Q: What does WC give for Al3P2As in P3m1?
A: The direction-averaged hole mass m$_h$ (harmonic mean) is 0.311 m_0.

Q: What does mBJ give for ScAlO$_3$ in R3c, No. 161?
A: The direction-averaged hole mass m$_h$ (harmonic mean) is 1.341 m_0.